crystal	space group	case	method	change in volume [%]
Y2IrPd3	R-3m	at p = 12 GPa	r2SCAN	-6.592